Computed values

- rhombohedral ScBiF6 [R-3, no. 148]: DD-r²SCANH+SOC calculated smallest direct gap 8.363 eV